{"compound": "Ge1 Mo1 O6 Sc1", "space_group": "P42nm, no. 102", "method": "r2SCAN+U", "average volume per atom [Å³/atom]": 10.8}